First-principles data

- LaNiPdP2 (space group No. 129): r2SCAN net magnetization 0.0 Bohr magnetons per atom
- Ba2La8Al2Bi2O3 (space group I4/mmm): r2SCAN net magnetization 0.0 Bohr magnetons per atom